* Ba3 O8 Ti3 [P4/mmm, No. 123]: r2SCAN meta-GGA Young's modulus 218 GPa
* Al1 Ho2 Os2 [Immm, No. 71]: r2SCAN meta-GGA Young's modulus 108 GPa
* Cu2 Se2 Si1 Te2 Zn1 [C2, No. 5]: r2SCAN meta-GGA Young's modulus 75 GPa
* Ag3 Rb1 Sb2 [C2/m, No. 12]: r2SCAN meta-GGA Young's modulus 36 GPa
* ordered In₀.₅Ga₀.₅As₀.₅P₀.₅ [R3m, No. 160]: r2SCAN meta-GGA Young's modulus 97 GPa